DFT results

HfCo₄Pt [No. 216] by PBEsol+DMFT → largest lasting magnetic moment of any d shell in the paramagnetic regime 0.727 μB, instantaneous d-shell moment (maximum over sites) 1.573 μB, quasiparticle mass enhancement 2.075